DFT results

Task: estimate the DFT (r2SCAN) result for MnY4Te7 (Cm).
Answer: absorption length at 30.4 nm (TDDFT) 29.2 nm, absorption length at 58.4 nm (TDDFT) 57.4 nm, TDDFT reflectance at 30.4 nm 0.37 % and TDDFT reflectance at 58.4 nm 1.7 %

Q: What does DFT (r2SCAN) give for IrSr2BaO5 (Immm)?
A: The absorption length at 30.4 nm (TDDFT) is 18.1 nm, the absorption length at 58.4 nm (TDDFT) is 6.8 nm, the TDDFT reflectance at 30.4 nm is 1.88 % and the TDDFT reflectance at 58.4 nm is 9.8 %.

Task: estimate the DFT (r2SCAN) result for CrP (Pnma).
Answer: absorption length at 30.4 nm (TDDFT) 72.9 nm, absorption length at 58.4 nm (TDDFT) 11.9 nm, TDDFT reflectance at 30.4 nm 0.13 % and TDDFT reflectance at 58.4 nm 26.8 %

Q: What does DFT (r2SCAN) give for β-Sn (I41/amd)?
A: The absorption length at 30.4 nm (TDDFT) is 33.5 nm, the absorption length at 58.4 nm (TDDFT) is 165.8 nm, the TDDFT reflectance at 30.4 nm is 0.14 % and the TDDFT reflectance at 58.4 nm is 0.10 %.